Calculated properties

In3AlAs4 (P-43m), Ti on Al's site, an ordered alloy
functional: hybrid DFT (HSE06)
Ti–As nearest-neighbour bond length for charge +1: 2.48 Å
distance of the Ti atom from the lattice site, charge +1: 0.01 Å
Ti–As nearest-neighbour bond length for charge 0: 2.54 Å
distance of the Ti atom from the lattice site, charge 0: 0.01 Å